First-principles data

optB88-vdW//r²SCAN+rVV10 predicts that the reaction Ru(cymene)(C6H7)* + H2 → Ru(C6H7)(H2)* + cymene (with the co-reactant's H-H bond parted) on Cu2O(100) with 5.6 bridging OH per nm² (a model of copper's native oxide), carrying the product of Ru(cymene)(chd) → C16H21Ru* + H* (by C-H scission, and then H2O leaves to the gas, taking the surface's OH with it) (1.43 nm² cell) (remark: not checked against measurements; the precursor's own reaction is doubtful) has a reaction energy from the separated reactants to the separated products of 1.75 eV.
optB88-vdW//r²SCAN+rVV10 predicts that the reaction RuO4 → RuO2* + O* + O* on bare (100) face of TiC (1.21 nm² supercell) (remark: r2SCAN+rVV10 missed its lab check on barriers; a structure isn't fully relaxed; its electronic state is in doubt; the path was followed in a higher electronic state) has an activation barrier from the adsorbed state of 1.06 eV, a saddle-point energy relative to the isolated reactants of -3.07 eV and a largest step barrier relative to a minimum on the path of 1.33 eV.
transition-state theory on r²SCAN+rVV10 predicts that the reaction Ge-H* + MoOCl4 → Ge-MoOCl3* + HCl on H-passivated Ge(100)-2×1 with each dimer atom bonded to one H (supercell area 1.28 nm², p_gas = 10 Pa) (remark: this method missed its lab check on sticking probabilities; an electron probably moves on adsorption; the path was followed in a higher electronic state; with estimated vibrations) has a base-10 logarithm of the Arrhenius A factor for reaction from the adsorbed precursor state in s⁻¹ at 250 °C of 12.3 and a log10 of the surface reaction rate constant relative to the adsorbed state, k in s⁻¹, T = 250 °C of 3.1.
transition-state theory on rev-vdW-DF2//r²SCAN+rVV10 predicts that the reaction HfCp2Cl2 → Hf(C5H5)2Cl* + Cl* (HfCp2Cl2 = dichlorobis(cyclopentadienyl)hafnium) at a full inhibitor layer of aniline (bound by aniline → C6H6N* + ½ H2; 2.7 per nm²) on clean tungsten (110) surface (supercell area 1.48 nm², p_gas = 10 Pa) (remark: not checked against measurements; from a constrained structure, not a true saddle; the top may be a constrained point on the way into the layer; with estimated vibrations) has an activation energy of the reaction from the adsorbed state, from the local Arrhenius slope at 250 °C of 0.14 eV, a log10 of the surface reaction rate constant relative to the adsorbed state, k in s⁻¹, T = 250 °C of 10.7, a log10 of the rate constant of the reverse reaction in s⁻¹ at 250 °C of 11.3 and a log10 of the one-way (forward) rate per site in s⁻¹ at 250 °C, with no reverse reaction of 3.4.
transition-state theory on HSE06-D3(BJ)//r²SCAN+rVV10 predicts that MoO2Cl2 adsorbed on a-HfO2 with 6.7 F/nm² (supercell area 1.19 nm², p_gas = 10 Pa) (remark: not checked against measurements; includes a rearrangement of the surface; one patch of a glass that a learned potential made; the slab has a lower form) has a log₁₀ of the equilibrium fractional surface coverage of the undissociated molecule at 250 °C, reactions excluded of 0.0.
rev-vdW-DF2//r²SCAN+rVV10 predicts that the reaction RuCpEt(CO)2 → Ru(C5H5)Et(CO)* + CO* (RuCpEt(CO)2 = dicarbonyl(cyclopentadienyl)(ethyl)ruthenium) at a full inhibitor layer of butanethiol (bound by BuSH → C4H9S* + ½ H2; 5.6 per nm²), less one molecule per cell, on bare (100) face of TiN (1.78 nm² supercell) (remark: not checked against measurements; a higher saddle may lie on the way; a spectator ligand has slipped on or left its metal; an unconfirmed saddle; its electronic state is in doubt; the inhibitors move aside, over an unknown barrier; the reference layer relaxed to a lower form) has an activation barrier from the adsorbed state of 3.19 eV.
r²SCAN+rVV10 gives the reaction RuO4 → RuO3* + O* at a full inhibitor layer of butanoic acid (bound by nPrCOOH → C4H7O2* + ½ H2; 6.3 per nm²), less one molecule per cell, on clean ruthenium (0001) surface (1.57 nm² supercell) (remark: the inhibitors move aside, over an unknown barrier) a shorter active Ru-O distance in the transition state of 1.94 Å, a longer of the two Ru-O distances involved in the reaction at the transition state of 2.52 Å and a transition-state Ru–Ru distance between the reacting atoms of 2.73 Å.
r²SCAN+rVV10 gives the reaction Ru(dmbd)(CO)2* + H2 → Ru(dmbd)(CO)2(H2) (which leaves the surface) on hydroxylated monoclinic ZrO2(-111), with 4.5 bridging OH per nm², carrying the product of Ru(dmbd)(CO)3 → Ru(dmbd)(CO)2* + CO (1.33 nm² cell) a Bader atomic charge of the O atom taking part in the reaction, at the transition state of -1.27 e and a Bader atomic charge of the Ru atom taking part in the reaction, at the transition state of 0.80 e.
optB88-vdW//r²SCAN+rVV10 gives the reaction [C4H9S]* + MoO2Cl2 → Cl* + [C4H9S]MoO2Cl at a full inhibitor layer of butanethiol (bound by BuSH + NH2* → C4H9S* + NH3; 3.4 per nm²) on (2×1)-reconstructed Si(100) with each dimer capped by one NH2 and one H (NH2 groups all on the same side of the row) (1.18 nm² supercell) (remark: not checked against measurements; an unconfirmed saddle) a saddle-point energy relative to the isolated reactants of 0.65 eV and an activation barrier from the adsorbed state of 1.16 eV.
r²SCAN+rVV10 predicts that the reaction O-H* + Ru(EtCp)2 → O-Ru(EtCp)* + EtCpH (Ru(EtCp)2 = bis(ethylcyclopentadienyl)ruthenium) at a full inhibitor layer of ethanol (bound by EtOH + OH* → C2H5O* + H2O; 3.4 per nm²), less one molecule per cell, on amorphous MoO3 with 4.1 OH/nm² (model of the native oxide on Mo) (1.46 nm² supercell) (remark: not checked against measurements; from a constrained structure, not a true saddle; one patch of a glass that a learned potential made; the adsorbed precursor is ionized, so this holds only at about one per cell) has an activation barrier from the adsorbed state of 1.70 eV.
rev-vdW-DF2//r²SCAN+rVV10 predicts that the reaction C4H11O3Si* + H2 → Si(nBu)(OH)3 + H* at a full inhibitor layer of butyltrihydroxysilane (bound by Si(nBu)(OH)3 → SiC4H11O3* + ½ H2; 5.4 per nm²) on bare Cu(111) (1.48 nm² cell) (remark: r2SCAN+rVV10 missed its lab check on layers' densities and losses; other bonds change too; the reference surface relaxed to a lower form) has a reaction energy from the separated reactants to the separated products of 1.59 eV and a desorption energy of the gaseous by-product of 1.14 eV.
optB88-vdW//r²SCAN+rVV10 predicts that the reaction [C4H9S]* + Hf(NMe2)4 → NMe2* + [C4H9S]Hf(NMe2)3 (Hf(NMe2)4 = tetrakis(dimethylamido)hafnium) at a full inhibitor layer of butanethiol (bound by BuSH → C4H9S* + H*; 4.4 per nm²), less one molecule per cell, on pristine NiSi(010) in the Pnma setting, where b is the smallest lattice parameter (1.13 nm² supercell) (remark: not checked against measurements; crowded by its periodic images; from a constrained structure, not a true saddle; the reference layer relaxed to a lower form; the slab has a lower form) has an activation barrier from the adsorbed state of 2.19 eV.
transition-state theory on HSE06-D3(BJ)//r²SCAN+rVV10 predicts that the reaction Ru(C5H5)* + H2 → RuH(C5H5)* + H* (with that H on an atom that held the fragment) on product state of O-H* + RuCp2 → O-Ru(C5H5)* + CpH on amorphous TiO2 with 4.1 OH per nm² (supercell area 1.46 nm², p_gas = 10 Pa) (remark: not checked against measurements; a lower path may exist; includes a rearrangement of the surface; one patch of a glass that a learned potential made; the path runs on past a lower product; the product can fall back, so it assumes a further step that takes 1 s) has a log10 of the net turnover frequency in s⁻¹ at 150 °C, neglecting competing reactions of -15.1, a log10 of the net turnover frequency in s⁻¹ at 250 °C, neglecting competing reactions of -14.3, a log10 of the net turnover frequency in s⁻¹ at 350 °C, neglecting competing reactions of -13.8 and a log10 of the net turnover frequency in s⁻¹ at 450 °C, neglecting competing reactions of -13.4.
transition-state theory on rev-vdW-DF2//r²SCAN+rVV10 predicts that the reaction MoO2Cl2 → MoO2Cl* + Cl* at a full inhibitor layer of CF3C2H4SH (bound by CF3C2H4SH → C3H4SF3* + ½ H2; 5.9 per nm²) on clean molybdenum (110) surface (supercell area 1.54 nm², p_gas = 10 Pa) (remark: not checked against measurements; from a constrained structure, not a true saddle; the inhibitors move aside, over an unknown barrier; the rate leaves out the wait in a deeper state, so may be far too fast; the top may be a constrained point on the way into the layer; with estimated vibrations) has a log10 of the rate constant of the reverse reaction in s⁻¹ at 400 °C of -24.7 and a log10 of the reaction probability at 400 °C of -29.7.
optB88-vdW//r²SCAN+rVV10 predicts that the reaction Ru(EtCp)2 → C14H17Ru* + H* (by C-H scission; Ru(EtCp)2 = bis(ethylcyclopentadienyl)ruthenium) on bare (110) face of NiAl (0.92 nm² supercell) (remark: r2SCAN+rVV10 missed its lab check on barriers; crowded by its periodic images) has an activation barrier from the adsorbed state of 1.04 eV and a saddle-point energy relative to the isolated reactants of -0.05 eV.
r²SCAN+rVV10 predicts that the reaction [C8H17O3P]H* + MoO2Cl2 → [C8H17O3P]MoO2Cl* + HCl at a full inhibitor layer of octylphosphonic acid (bound by OctPO3H2 + OH* → PC8H18O3* + H2O; 4.1 per nm²) on amorphous SiO2 with 4.1 OH per nm² (1.45 nm² cell) (remark: an unconfirmed saddle; one patch of a glass that a learned potential made; the slab has a lower form) has a Bader atomic charge of the O atom taking part in the reaction, at the transition state of -1.47 e, a Bader atomic charge of the H atom taking part in the reaction, at the transition state of 0.47 e, a Bader atomic charge of the Mo atom taking part in the reaction, at the transition state of 2.59 e and a Bader atomic charge of the Cl atom taking part in the reaction, at the transition state of -0.43 e.